Simulation summary

Fe5O6(OH)2 [Imm2] by r2SCAN -> net magnetic moment μ 0.93 μ_B/atom
RbCr2MoO8 [P3m1] by r2SCAN -> net magnetic moment μ 0.00 μ_B/atom
Al4CO4 [Cc] by r2SCAN -> net magnetic moment μ 0.00 μ_B/atom
MgAgAu [P-3m1] by r2SCAN -> net magnetic moment μ 0.00 μ_B/atom
BeCO3 [P3121] by r²SCAN+rVV10 -> net magnetic moment μ 0.00 μ_B/atom
Na2TlVO4 [I-42m] by r2SCAN -> net magnetic moment μ 0.00 μ_B/atom
LiSr2BrO6 [Fm-3m] by r2SCAN -> net magnetic moment μ 0.00 μ_B/atom
LiCo3Rh4 [I4/mmm] by r2SCAN -> net magnetic moment μ 1.37 μ_B/atom
LiMnFeF6 [R3] by HSE06 -> net magnetic moment μ 0.00 μ_B/atom
ZrCuAl [Imma] by r2SCAN -> net magnetic moment μ 0.35 μ_B/atom
Gd2AlGe2 [P4/mbm] by r2SCAN -> net magnetic moment μ 0.00 μ_B/atom
ScTi4N5 [I4/m] by r2SCAN -> net magnetic moment μ 0.00 μ_B/atom